L10 AuPd, In at the Pd position, 1 in 16 by PET-MAD-S 1.6 (machine-learned potential) → substitution energy -1.38 eV
monoclinic CsBrF4 (C2/m, no. 12), Se at the Br position (site 2 of 2), 1 in 4 by LAK → net spin moment of the cell 1 μB, largest spin moment on one atom 0.483 μB
hexagonal Cu2ScN2Cl(11-20) surface (P-6m2, no. 187), 4.8 Å film by r²SCAN → surface energy 0.70 J/m2
Sr2SnRuO6 (I4/m) by SevenNet-0 (machine-learned potential) (remark: not the ground state) → volume 13.3 Å³/atom